Calculated properties

r2SCAN meta-GGA run on CuDy3O [Cmcm], (130) slab finished: work function = 3.07 eV